DFT results

Calculations on HF2⁻-induced rupture of the Ge–Ge bond in the model germanium cluster GeH2(GeH3)-GeH3 in water with NH4⁺ present (3 extra explicit H2O, [preassociated etchant] = 1 M, direct route, no adduct) with r2SCAN-D4/SMD//B3LYP-D4 (remark: this method missed its lab check; in ωB97M-V/SMD it lies below a neighboring minimum, so is no barrier from that side) yield a G(TS3, H transfer) − G(isolated reactants) at 25 °C of 141.6 kJ mol⁻¹. With PBE0-D3(BJ)/SMD//B3LYP-D4, we obtain for the Br2-induced oxidation in water of the Ge–S linkage in a GeH2(OH)–SGeH3 cluster representing GeS2 (reactants plus 3 explicit H2O, etchant conc. 1 M, multistep oxidative route) (remark: this method missed its lab check; in ωB97M-V/SMD it lies below a neighboring minimum, so is no barrier from that side) a G(TS3, H transfer) − G(isolated reactants) at 25 °C of -35.4 kJ mol⁻¹. With ωB97M-V/C-PCM//B3LYP-D4, we obtain for the aqueous-phase reaction of HF with SiH3–OSiH3 (hydrogen silsesquioxane cluster model) that breaks the Si–O bond (extra explicit waters: 3, etchant: 1 M, mechanism: associative) (remark: this method missed its lab check; no saddle was found, so a constrained structure stands in for it) a Gibbs energy ΔG of the Si–O bond-breaking transition state TS3 at 25 °C referenced to infinitely separated reactants of 29.8 kJ mol⁻¹. Calculations on the breaking of the Si-N bond by F⁻(aq) in silicon nitride modeled as the cluster Si(NH2)2F-NH2 (extra explicit waters: 3, etchant: 1 M, mechanism: associative) with PBE0-D3(BJ)/SMD//B3LYP-D4 (remark: this method missed its lab check) yield a free energy of the Si–F bond-forming transition state TS3 relative to the isolated reactants at 25 °C of 81.0 kJ mol⁻¹, a Gibbs free energy change from the separated reactants to the fourth intermediate (an adduct) at 25 °C of 37.5 kJ mol⁻¹, a Gibbs free energy change at 25 °C on going from the separated reactants to transition state 4 (breaking of the Si-N bond) of 45.0 kJ mol⁻¹ and a ΔG(separated reactants → product complex) at 25 °C of -22.6 kJ mol⁻¹. With PBE0-D3(BJ)/SMD//B3LYP-D4, we obtain for the aqueous cleavage of the Si-N bond of Si(NHSiH3)2F-NHSiH3 (a cluster model of silicon nitride) by water (helped by F⁻) (3 further explicit waters, etchant at 1 mol/L, associative path) (remark: this method missed its lab check; in ωB97M-V/SMD it lies below a neighboring minimum, so is no barrier from that side) a Gibbs energy ΔG of the Si–N bond-breaking transition state TS3 at 25 °C referenced to infinitely separated reactants of 22.0 kJ mol⁻¹. With ωB97M-V/C-PCM//B3LYP-D4, we obtain for the aqueous cleavage of the Si-O bond of SiF3-OB(OH)2 (a cluster model of borosilicate glass) by acid hydrolysis with H3O⁺ (3 further explicit waters, etchant at 1 mol/L, associative path) (remark: this method missed its lab check; in ωB97M-V/SMD it lies below a neighboring minimum, so is no barrier from that side; probably too high, as the hydronium must stay beside the bond) a G(TS3, H transfer) − G(isolated reactants) at 25 °C of 63.4 kJ mol⁻¹. Calculations on the aqueous cleavage of the Si-C bond of Si(OH)3-CH2SiH3 (a cluster model of SiC or SiCO) by HF with H3O⁺ (3 further explicit waters, etchant at 1 mol/L, its parts already together, dissociative path) with LC-ωPBE-D3(BJ)/SMD//B3LYP-D4 (remark: this method missed its lab check; no saddle was found, so a constrained structure stands in for it; in ωB97M-V/SMD it lies below a neighboring minimum, so is no barrier from that side) yield a free-energy change from the separated reactants to the third transition state at 25 °C (formation of the Si-F bond and transfer of 2 H) of 123.0 kJ mol⁻¹. With ωB97M-V/C-PCM//B3LYP-D4, we obtain for the aqueous cleavage of the Si-N bond of Si(NHSiH3)2F-NHSiH3 (a cluster model of silicon nitride) by NH2OH (by its O) (extra explicit waters: 3, etchant: 1 M, mechanism: associative) (remark: this method missed its lab check) a Gibbs energy ΔG of the Si–N bond-breaking transition state TS3 at 25 °C referenced to infinitely separated reactants of 44.9 kJ mol⁻¹ and a ΔG(separated reactants → product complex) at 25 °C of 1.6 kJ mol⁻¹. With PBE0-D3(BJ)/SMD//B3LYP-D4, we obtain for the aqueous cleavage of the Si-N bond of Si(NH2)F2-N(SiH3)2 (a cluster model of silicon nitride) by F⁻ (3 further explicit waters, etchant at 1 mol/L, associative path) (remark: this method missed its lab check; in ωB97M-V/SMD it lies below a neighboring minimum, so is no barrier from that side) a G(TS3, H transfer) − G(isolated reactants) at 25 °C of 20.4 kJ mol⁻¹. Calculations on the aqueous cleavage of the Ge-O bond of GeCl2(OH)-OGeH3 (a cluster model of GeO2) by HF with H3O⁺ (3 further explicit waters, etchant at 1 mol/L, its parts already together, associative path) with LC-ωPBE-D3(BJ)/SMD//B3LYP-D4 (remark: this method missed its lab check; no saddle was found, so a constrained structure stands in for it) yield a Gibbs energy ΔG of the Ge–O bond-breaking transition state TS3 at 25 °C referenced to infinitely separated reactants of 30.9 kJ mol⁻¹. Calculations on the aqueous cleavage of the Si-N bond of Si(OH)2F-NHSiH3 (a cluster model of silicon nitride) by F⁻ (3 further explicit waters, etchant at 1 mol/L, associative path) with DLPNO-CCSD(T)/CBS//B3LYP-D4 plus ωB97M-V/SMD solvation (remark: this method missed its lab check; in ωB97M-V/SMD it lies below a neighboring minimum, so is no barrier from that side) yield a G(TS3, H transfer) − G(isolated reactants) at 25 °C of 53.1 kJ mol⁻¹ and a Gibbs free energy change at 25 °C on going from the separated reactants to transition state 4 (breaking of the Si-N bond) of 32.7 kJ mol⁻¹. With LC-ωPBE-D3(BJ)/SMD//B3LYP-D4, we obtain for the aqueous cleavage of the Ti-N bond of Ti(OH)3-NHTi(OH)3 (a cluster model of the oxidised surface of a nitride of Ti) by H2SO4 (3 further explicit waters, etchant at 1 mol/L, its parts already together, a path on which the metal first binds the new group) (remark: this method missed its lab check; no saddle was found, so a constrained structure stands in for it; includes the metal's uptake of water; the metal may hold too few waters; forms with a further bridge, which can be much lower, were left out) a Gibbs energy ΔG of the Ti–N bond-breaking transition state TS3 at 25 °C referenced to infinitely separated reactants of -46.6 kJ mol⁻¹. Calculations on Si-O scission by HF with H3PO4 (aqueous, SiO2 modeled as the cluster SiF3-OSiH3) (associative reaction path, 1 M etchant as a preformed complex, 3 added explicit waters) with ωB97M-V/C-PCM//B3LYP-D4 (remark: this method missed its lab check; in ωB97M-V/SMD it lies below a neighboring minimum, so is no barrier from that side) yield a relative free energy of TS3 (2 H transfers, 25 °C, isolated reactants = 0) of 24.1 kJ mol⁻¹. Calculations on Si–N bond cleavage by OH⁻ at Si(NH2)2-NH in the Si(NH2)2NH(SiH2NH)2 ring (silicon nitride cluster model) in aqueous solution (extra explicit waters: 3, etchant: 1 M, mechanism: associative) with r2SCAN-D4/SMD//B3LYP-D4 (remark: this method missed its lab check; in ωB97M-V/SMD it lies below a neighboring minimum, so is no barrier from that side) yield a G(TS3, H transfer) − G(isolated reactants) at 25 °C of 46.7 kJ mol⁻¹. With r2SCAN-D4/SMD//B3LYP-D4, we obtain for the aqueous cleavage of the Ti-O bond of Ti(OH)2F-OTi(OH)3 (a cluster model of TiO2) by H2O2 (keeping its O-O bond) (3 further explicit waters, etchant at 1 mol/L, a path on which the metal first binds the new group) (remark: this method missed its lab check; in ωB97M-V/SMD it lies below a neighboring minimum, so is no barrier from that side; includes the metal's uptake of water; the metal may hold too few waters; forms with a further bridge, which can be much lower, were left out) a free-energy change from the separated reactants to the third transition state at 25 °C (formation of the Ti-O bond and transfer of 2 H) of -35.9 kJ mol⁻¹. Calculations on the aqueous cleavage of the Si-O bond of Si(CH=CH2)(OH)2-OSiH3 (a cluster model of a low-k film or a silane's monolayer) by H3PO4 (3 further explicit waters, etchant at 1 mol/L, associative path) with PBE0-D3(BJ)/SMD//B3LYP-D4 (remark: this method missed its lab check; in ωB97M-V/SMD it lies below a neighboring minimum, so is no barrier from that side) yield a Gibbs energy ΔG of the Si–O bond-breaking transition state TS3 at 25 °C referenced to infinitely separated reactants of 67.8 kJ mol⁻¹. Calculations on the aqueous cleavage of the Si-O bond of Si(OH)2-O in the ring Si(OH)2O(SiH2O)2 (a cluster model of strained SiO2) by HF with H3O⁺ (associative reaction path, 1 M etchant as a preformed complex, 3 added explicit waters) with r2SCAN-D4/SMD//B3LYP-D4 (remark: this method missed its lab check; in ωB97M-V/SMD it lies below a neighboring minimum, so is no barrier from that side) yield a Gibbs energy ΔG of the Si–O bond-breaking transition state TS3 at 25 °C referenced to infinitely separated reactants of 43.1 kJ mol⁻¹. Calculations on aqueous-phase scission of the tungsten–oxygen bond in WO2(OH)-OWO2OH (a molecular model for WO3) by H3PO4 (3 extra explicit H2O, [etchant] = 1 M, incoming ligand coordinates to the metal first) with ωB97M-V/C-PCM//B3LYP-D4 (remark: this method missed its lab check; no saddle was found, so a constrained structure stands in for it; in ωB97M-V/SMD it lies below a neighboring minimum, so is no barrier from that side; includes the metal's uptake of water; the metal may hold too few waters; forms with a further bridge, which can be much lower, were left out) yield a Gibbs energy ΔG of the W–O bond-breaking transition state TS3 at 25 °C referenced to infinitely separated reactants of -9.9 kJ mol⁻¹. With ωB97M-V/SMD//B3LYP-D4, we obtain for the aqueous cleavage of the Si-O bond of Si(OH)F2-OSi(OH)3 (a cluster model of SiO2) by HF2⁻ (3 further explicit waters, etchant at 1 mol/L, associative path) (remark: this method missed its lab check; in ωB97M-V/SMD it lies below a neighboring minimum, so is no barrier from that side) a G(TS3, H transfer) − G(isolated reactants) at 25 °C of -8.0 kJ mol⁻¹ and a Gibbs free energy change at 25 °C on going from the separated reactants to transition state 4 (breaking of the Si-O bond) of -10.8 kJ mol⁻¹. With ωB97M-V/SMD//B3LYP-D4, we obtain for the aqueous cleavage of the Si-N bond of Si(OH)2-NH in the ring Si(OH)2NH(SiH2NH)2 (a cluster model of silicon nitride) by F⁻ (3 further explicit waters, etchant at 1 mol/L, associative path) (remark: this method missed its lab check; in ωB97M-V/SMD it lies below a neighboring minimum, so is no barrier from that side) a relative Gibbs energy of TS3 (Si-N scission and H transfer, 25 °C, separated reactants = 0) of 60.1 kJ mol⁻¹. With ωB97M-V/SMD//B3LYP-D4, we obtain for the Si-N cleavage reaction in silicon nitride wet etching by aqueous OH⁻ (model cluster Si(NH2)(OH)2-N(SiH3)2) (extra explicit waters: 3, etchant: 1 M, mechanism: associative) (remark: this method missed its lab check; in ωB97M-V/SMD it lies below a neighboring minimum, so is no barrier from that side) a G(TS3, H transfer) − G(isolated reactants) at 25 °C of 18.8 kJ mol⁻¹. Calculations on the Si-N cleavage reaction in silicon nitride wet etching by aqueous OH⁻ (model cluster Si(NH2)3-NHSiH3) (extra explicit waters: 3, etchant: 1 M, mechanism: associative) with DLPNO-CCSD(T)/CBS//B3LYP-D4 plus ωB97M-V/SMD solvation (remark: this method missed its lab check; in ωB97M-V/SMD it lies below a neighboring minimum, so is no barrier from that side) yield a Gibbs energy ΔG of the Si–N bond-breaking transition state TS3 at 25 °C referenced to infinitely separated reactants of 65.4 kJ mol⁻¹. With DLPNO-CCSD(T)/CBS//B3LYP-D4 plus ωB97M-V/SMD solvation, we obtain for the aqueous cleavage of the Al-O bond of Al(OH)2(H2O)-OSi(OH)3 (a cluster model of a silicate of Al) by F⁻ (3 further explicit waters, etchant at 1 mol/L, a path on which the metal first binds the new group) (remark: this method missed its lab check; in ωB97M-V/SMD it lies below a neighboring minimum, so is no barrier from that side; includes the metal's uptake of water; the metal may hold too few waters; forms with a further bridge, which can be much lower, were left out) a Gibbs energy ΔG of the Al–O bond-breaking transition state TS3 at 25 °C referenced to infinitely separated reactants of -8.8 kJ mol⁻¹. With ωB97M-V/SMD//B3LYP-D4, we obtain for aqueous-phase scission of the gallium–phosphorus bond in Ga(OH)2(H2O)-PH2 (a molecular model for GaP) by HCl (route starting with metal binding of the new group, in 1 M pre-associated etchant with 3 extra explicit solvent waters) (remark: this method missed its lab check; in ωB97M-V/SMD it lies below a neighboring minimum, so is no barrier from that side; includes the metal's uptake of water; the metal may hold too few waters) a Gibbs energy ΔG of the Ga–P bond-breaking transition state TS3 at 25 °C referenced to infinitely separated reactants of -37.3 kJ mol⁻¹. With PBE0-D3(BJ)/SMD//B3LYP-D4, we obtain for the aqueous cleavage of the Si-O bond of Si(OH)3-OH by NH2OH (by its O) (extra explicit waters: 3, etchant: 1 M, mechanism: associative) (remark: this method missed its lab check; in ωB97M-V/SMD it lies below a neighboring minimum, so is no barrier from that side) a Gibbs energy ΔG of the Si–O bond-breaking transition state TS3 at 25 °C referenced to infinitely separated reactants of 73.4 kJ mol⁻¹. Calculations on the Si-N cleavage reaction in silicon nitride wet etching by aqueous NH2O⁻ (model cluster Si(NH2)2(OH)-NHSiH3) (extra explicit waters: 3, etchant: 1 M, mechanism: associative) with ωB97M-V/C-PCM//B3LYP-D4 (remark: this method missed its lab check; in ωB97M-V/SMD it lies below a neighboring minimum, so is no barrier from that side) yield a Gibbs energy ΔG of the Si–N bond-breaking transition state TS3 at 25 °C referenced to infinitely separated reactants of 45.1 kJ mol⁻¹. Calculations on Si-O scission by HF with HCl (aqueous, SiO2 modeled as the cluster Si(OH)3-OSiH3) (associative reaction path, 1 M etchant as a preformed complex, 3 added explicit waters) with PBE0-D3(BJ)/SMD//B3LYP-D4 (remark: this method missed its lab check; in ωB97M-V/SMD it lies below a neighboring minimum, so is no barrier from that side) yield a Gibbs energy ΔG of the Si–O bond-breaking transition state TS3 at 25 °C referenced to infinitely separated reactants of 37.5 kJ mol⁻¹. With LC-ωPBE-D3(BJ)/SMD//B3LYP-D4, we obtain for aqueous-phase scission of the germanium–silicon bond in GeH2(OH)-SiH3 (a molecular model for SiGe) by the F⁻ ion (extra explicit waters: 3, etchant: 1 M, mechanism: associative) (remark: this method missed its lab check; no saddle was found, so a constrained structure stands in for it; in ωB97M-V/SMD it lies below a neighboring minimum, so is no barrier from that side) a free energy of the Ge–O bond-forming transition state TS3 relative to the isolated reactants at 25 °C of 147.9 kJ mol⁻¹. With r2SCAN-D4/SMD//B3LYP-D4, we obtain for the aqueous-phase breaking of the Si-H bond of Si(OH)3-H by the F⁻ ion (extra explicit waters: 3, etchant: 1 M, mechanism: associative) (remark: this method missed its lab check; in ωB97M-V/SMD it lies below a neighboring minimum, so is no barrier from that side) a G(TS3, H transfer) − G(isolated reactants) at 25 °C of 24.6 kJ mol⁻¹. Calculations on the aqueous cleavage of the Si-N bond of Si(OH)3-NHSiH3 (a cluster model of silicon nitride) by F⁻ with NH4⁺ (3 further explicit waters, etchant at 1 mol/L, its parts already together, associative path) with ωB97M-V/C-PCM//B3LYP-D4 (remark: this method missed its lab check; in ωB97M-V/SMD it lies below a neighboring minimum, so is no barrier from that side) yield a relative Gibbs energy of TS3 (Si-N scission and H transfer, 25 °C, separated reactants = 0) of 7.4 kJ mol⁻¹. With r2SCAN-D4/SMD//B3LYP-D4, we obtain for the aqueous cleavage of the Si-O bond of Si(OPO(OH)2)(OSiH3)2-OSiH3 (a cluster model of SiO2) by water (associative mechanism, in pure water, 3 extra water molecules treated explicitly) (remark: this method missed its lab check; in ωB97M-V/SMD it lies below a neighboring minimum, so is no barrier from that side) a G(TS3, H transfer) − G(isolated reactants) at 25 °C of 24.6 kJ mol⁻¹. Calculations on neutral Si–O bond hydrolysis in Si(OSiH3)2F–OSiH3 (SiO2 cluster model) in water (associative mechanism, in pure water, 3 extra water molecules treated explicitly) with ωB97M-V/C-PCM//B3LYP-D4 (remark: this method missed its lab check; in ωB97M-V/SMD it lies below a neighboring minimum, so is no barrier from that side) yield a G(TS3, H transfer) − G(isolated reactants) at 25 °C of 60.2 kJ mol⁻¹.